HSE06 gives trigonal Ca2Mg2AlON3 in P3m1, trigonal a theoretical bandgap of 2.30 eV.
r²SCAN predicts that monoclinic Ca3La7Ce3N13 (calcium lanthanum cerium nitride) in Cm, monoclinic has a bulk modulus B_0 of 123 GPa.
r²SCAN predicts that LiLa2Mg3 in R-3m has a density of 3.55 g/cc, a ΔE vs. competing phases of 25 meV atom⁻¹, a cohesive energy per atom of 2.52 eV/atom and an electronic DOS g(E_F) of 0.75 per eV per atom.
r²SCAN gives a (1 0 0)-oriented surface of orthorhombic Zr5N4 (zirconium nitride) in Cmmm, orthorhombic a surface energy per unit area of 1.56 J/m2.
r2SCAN+D4 predicts that ZrAsTe in P4/nmm has an enthalpy of formation of -0.99 eV/atom.
HSE06 gives orthorhombic ZnAs2 (zinc arsenide) in Pna21, orthorhombic a theoretical min. direct gap of 1.85 eV. Experiment gives ZnAs2 (P21/c) a band gap of 0.92 eV.
r2SCAN+rVV10 predicts that monoclinic LiSbO2 in C2/c, monoclinic has a density of 4.73 g/cc, a ΔE vs. competing phases of 9 meV atom⁻¹ and a cohesive energy per atom of 4.28 eV/atom.
r²SCAN gives tetragonal Cs2CdTiO4 (cesium cadmium titanium oxide) in I-4, tetragonal a high-frequency dielectric constant ε_∞ (r2SCAN) of 3.39.
r²SCAN gives cubic CaCdO2 (calcium cadmium oxide) in Fd-3m, cubic a density of 5.74 g/cc, a ΔE vs. competing phases of 3 meV atom⁻¹ and a cohesive energy per atom of 4.46 eV/atom.
r²SCAN predicts that hexagonal C14H3F4 in P-6, hexagonal has a minimum plasma energy over polarizations of 0.13 eV, an intermediate-to-maximum principal plasma frequency ratio of 1, a total solar absorptance of a smooth, flat surface of 66 %, a daylight transmittance at a film thickness of 10 nm of 95 %, a −ε_1/ε_2 at 633 nm of 0.00 and a reflectance at 633 nm of 3 %.
r²SCAN gives Föppl-structure Li2O2 (temperature: 300, grain: 20) a largest eigenvalue of κ_lat (r2SCAN, phonon BTE, T = 300 K) of 7.34 W/(m·K), an average LTC at 300 K excluding isotope scattering, from r2SCAN Boltzmann transport calculations of 6.86 W/(m·K), a proportion of heat-carrying phonon scattering due to four-phonon interactions in an r2SCAN BTE calculation at 300 K of 18.2 %, a mean free path above which phonons carry half of the heat at 300 K (Boltzmann transport, r²SCAN) of 6.2 nm, a lattice thermal conductivity along the a axis at 300 K from the Boltzmann transport equation with r2SCAN of 7.34 W/(m·K) and a r2SCAN lattice thermal conductivity κ_L in the b direction at 300 K from the phonon Boltzmann equation of 7.34 W/(m·K).
r²SCAN predicts that a (1 1 3)-oriented surface of tetragonal intermetallic Ta5Al3 in P-4m2, tetragonal has a work function of 4.50 eV.